DFT results

formula & space group & case & theory & ε$_{s}$ (AMSET input) & effective POP energy [meV] \\
\hline
tetragonal TiInSbO$_{6}$ & P4$_{2}$nm & temperature: 300, bands: hse06, carriers: holes, doping: 19 & phonons at Γ and the response to a field (r²SCAN) & 22.8 & 76 \\
Ge2BiP3 & Pnma & temperature: 300, bands: hse06, carriers: holes, doping: 19 & phonons at Γ and the response to a field (r²SCAN+rVV10) & 13.6 & 23 \\
Cu3TaPdTe4 & P-43m & temperature: 300, bands: hse06, carriers: electrons, doping: 19 & phonons at Γ and the response to a field (r²SCAN) & 12.8 & 11 \\
rhombohedral bismuth trisulfide (Bi$_{2}$S$_{3}$) & R$\bar{3}$m & temperature: 300, bands: hse06, carriers: electrons, doping: 19 & phonons at Γ and the response to a field (r²SCAN+D4) & 56.0 & 32 \\
tetragonal magnesium imide (MgNH) & P4/nmm & temperature: 300, carriers: electrons, doping: 19 & phonons at Γ and the response to a field (r²SCAN+rVV10) & 6.4 & 82 \\
Tl2TeO3 & P3 & temperature: 300, carriers: holes, doping: 19 & phonons at Γ and the response to a field (r²SCAN+rVV10) & 14.4 & 24 \\
2H-lead diiodide & - & temperature: 300, bands: hse06, carriers: electrons, doping: 19 & phonons at Γ and the response to a field (r²SCAN+rVV10) & 16.6 & 14 \\
LuAgTe2 & P3m1 & temperature: 300, bands: hse06, carriers: electrons, doping: 19 & phonons at Γ and the response to a field (r²SCAN+rVV10) & 15.2 & 19 \\
tetragonal dysprosium oxide telluride (Dy$_{2}$O$_{2}$Te) & I4/mmm & - & phonons at Γ and the response to a field (PBEsol) & 21.7 & 28 \\
MoSeS & P63mc & temperature: 300, bands: hse06, carriers: holes, doping: 19 & phonons at Γ and the response to a field (r²SCAN+rVV10) & 12.6 & 34 \\
orthorhombic CdLuCsTe$_{3}$ & Cmcm & temperature: 300, bands: hse06, carriers: electrons, doping: 19 & phonons at Γ and the response to a field (r²SCAN+rVV10) & 11.8 & 15 \\
Ag1 Te2 Tm1 & P3̄m1 & - & phonons at Γ and the response to a field (PBEsol) & 27.4 & 16 \\
ZnIn2Se4 & I-4 & temperature: 300, bands: hse06, carriers: holes, doping: 19 & phonons at Γ and the response to a field (r²SCAN) & 10.1 & 25 \\
β-trisilicon tetranitride & - & temperature: 300, bands: hse06, carriers: electrons, doping: 19 & phonons at Γ and the response to a field (r²SCAN) & 7.7 & 104 \\
rock-salt AgCl & Fm-3m & temperature: 300, carriers: holes, doping: 19 & phonons at Γ and the response to a field (r²SCAN+rVV10) & 10.0 & 23 \\
BaMgCdAs2 & P3m1 & temperature: 300, bands: hse06, carriers: electrons, doping: 19 & phonons at Γ and the response to a field (r²SCAN) & 16.8 & 23 \\
tetragonal Be$_{2}$CuBS$_{4}$ & I$\bar{4}$ & temperature: 300, bands: hse06, carriers: holes, doping: 19 & phonons at Γ and the response to a field (r²SCAN) & 8.2 & 75 \\
orthorhombic ordered AuBr$_{0.5}$Cl$_{0.5}$ & Pmma & temperature: 300, carriers: holes, doping: 19 & phonons at Γ and the response to a field (r²SCAN+rVV10) & 6.3 & 15 \\
orthorhombic BeICl & I2$_{1}$2$_{1}$2$_{1}$ & temperature: 300, bands: hse06, carriers: holes, doping: 19 & phonons at Γ and the response to a field (r²SCAN) & 4.9 & 56 \\
NaAsTe2 & R-3m & temperature: 300, carriers: holes, doping: 19 & phonons at Γ and the response to a field (r²SCAN+rVV10) & 93.2 & 22 \\
rhombohedral PbGeTe$_{2}$ & R3m & temperature: 300, carriers: holes, doping: 19 & phonons at Γ and the response to a field (r²SCAN+rVV10) & 194.6 & 17 \\
monoclinic TaTiInO$_{6}$ & Pc & temperature: 300, bands: hse06, carriers: holes, doping: 19 & phonons at Γ and the response to a field (r²SCAN) & 55.7 & 62 \\
monoclinic ordered BaHg$_{0.5}$Cd$_{0.5}$Te$_{2}$ & P2$_{1}$/m & temperature: 300, bands: hse06, carriers: electrons, doping: 19 & phonons at Γ and the response to a field (r²SCAN+rVV10) & 16.8 & 12 \\
Ca1 N2 Sn1 & R3̄m & temperature: 300, carriers: holes, doping: 19 & phonons at Γ and the response to a field (r²SCAN+rVV10) & 20.3 & 75 \\